Calculated properties

rev-vdW-DF2 run on *CCH2CH2CO → *CCHCH2CO + *H over Ru(0001) (remark: not checked against measurements) finished: reaction energy for separately adsorbed reactants and products = -0.06 eV
RPBE//rev-vdW-DF2 run on reaction cyclo[C(CH3)CH2CHCHCHCH]* → PhMe* + H* on Mo(110) (remark: not checked against measurements) finished: reaction energy for separately adsorbed reactants and products = -0.98 eV
ωB97M-V//r²SCAN+rVV10 run on amorphous HfO2 surface bearing 6.7 OH groups per nm², reaction [C4H10N]* + Hf(NMe2)4 → NMe2* + [C4H10N]Hf(NMe2)3 (Hf(NMe2)4 = tetrakis(dimethylamido)hafnium) at a full inhibitor layer of butylamine (bound by BuNH2 + OH* → C4H10N* + H2O; 4.2 per nm²), less one molecule per cell,, surface cell area 1.19 nm² (remark: not checked against measurements; one patch of a glass that a learned potential made) finished: reaction energy from the separated reactants to the separated products = 0.41 eV
RPBE//rev-vdW-DF2 run on cleavage of hydrogen from surface-bound CHNH, with HCN and H both staying adsorbed, on Mo3Si(110) terminated by silicon (remark: not checked against measurements) finished: reaction energy for separately adsorbed reactants and products = 0.53 eV
rev-vdW-DF2//r²SCAN+rVV10 run on bare Cu(111), reaction MoCl5 → MoCl4* + Cl*, 0.88 nm² cell (remark: not checked against measurements) finished: ΔE, separated reactants → adsorbed products = -2.82 eV
optB88-vdW//r²SCAN+rVV10 run on amorphous Al2O3 surface bearing 7.2 OH groups per nm², reaction MeSH → SMe* + H* (by S-H scission; MeSH = methanethiol), surface cell area 1.11 nm² (remark: not checked against measurements; one patch of a glass that a learned potential made; the slab has a lower form) finished: ΔE, separated reactants → adsorbed products = -0.42 eV
r²SCAN on r²SCAN+rVV10 geometries run on SiO2 in the amorphous state, reaction Si-O + HF → Si-F + H-O of one molecule with one Si-O bond, single 1.63 Å bond picked for low TS energy, attacked Si 4-fold coordinated by O, leaving O 2-fold coordinated by Si, bond angle at that O 125° (remark: the same calculation in r2SCAN+rVV10 missed its lab check on reaction energies; a learned potential made the glass) finished: ΔEr with respect to the isolated gas molecule and the empty glass host (exothermic if < 0) = -0.73 eV
RPBE//rev-vdW-DF2 run on the reaction NHN* → NH* + N* on W(110) (remark: not checked against measurements) finished: reaction energy for separately adsorbed reactants and products = -2.28 eV